First-principles data

Crystal & System & Functional & Remark & Apparent activation energy relative to the separated reactants [eV] & Energy barrier with respect to the adsorbed state [eV] \\
\hline
amorphous SiO2 with 4.1 OH per nm² & reaction [C4H7O2]* + MoCl5 → Cl* + [C4H7O2]MoCl4 at a full inhibitor layer of butanoic acid (bound by nPrCOOH + OH* → C4H7O2* + H2O; 3.4 per nm²), 1.45 nm² cell & rev-vdW-DF2//r²SCAN+rVV10 & not checked against measurements; an unconfirmed saddle; one patch of a glass that a learned potential made; the slab has a lower form & 0.78 & 1.88 \\